a Ge₀.₆₅₆₂₅Si₀.₃₄₃₇₅/Ge₀.₂₅Si₀.₇₅ heterostructure, (110) orientation, at the in-plane lattice constant of Si₀.₅₃₁₂₅Ge₀.₄₆₈₇₅ was studied in HSE06 + spin-orbit coupling, where its conduction band offset of the second layer with respect to the first layer equals -0.202 eV, its valence band offset of the first layer with respect to the second layer equals 0.340 eV, its theoretical band gap of the first layer equals 0.862 eV and its theoretical band gap of the second layer equals 1.000 eV. Within r2SCAN+rVV10 with HSE06 band edges, Al(111)/BP(110) (zinc blende structure) is found to have an electron barrier height of 1.27 eV. Within r2SCAN+rVV10, Sr(001)/ZrC(001) (rock salt structure) is found to have a work of separation W_sep of 1.09 J m⁻², an adhesion work (no more than twice the surface energy of the metal) of 0.84 J m⁻², a Young contact angle θ_Y of 0 degrees and an interlayer distance at the interface of 2.66 Å. Within r2SCAN with hybrid band edges, amorphous Ti0.6Mg0.4O1.6 on GaN (remark: a learned potential made the glass; this method failed a lab check: barrier for electrons) is found to have an electron tunneling barrier of 0.917 eV. Within DFT (r2SCAN), a crystalline W₃Ru/a-ZrO₂ gate stack, with 2 O/nm² at the interface (remark: a learned potential made the glass; this method failed its lab check) is found to have an eWF of 4.211 eV. an Er contact to 6H-SiC(0001̄) was studied in r2SCAN with HSE06 band edges (remark: this method failed its lab check; 4f levels left out), where its electron barrier height equals 1.93 eV and its hole barrier height equals 0.98 eV. When Er on SiC (6H) is measured, the Schottky barrier for electrons is 1.2 eV (single crystal, (0001) face, 298 K, n-type, Si-face, XPS). Within DFT (r2SCAN), LaRh3 on ZnO(000-1) is found to have an interfacial energy per unit area (γ_int) of -1.73 J m⁻². the PaIr₃(111)/Ti₃Al(0001) interface was studied in r2SCAN+rVV10, where its work of separation W_sep equals 5.13 J m⁻², its shortest nearest-neighbor distance across the interface equals 2.57 Å and its work function of the film minus that of the substrate equals 0.11 eV.